DFT results

GeSiO3 in Pm-3m by r2SCAN → isotropic Poisson ratio (VRH) 0.256, longitudinal sound speed in the polycrystalline material 8.997 km s⁻¹, polycrystalline transverse sound velocity 5.153 km s⁻¹, Debye temperature ΘD from the average sound velocity 814.6 K
Fe2ZnSe4 in Fd-3m by LDA → magnetic moment 0.30 Bohr magnetons per atom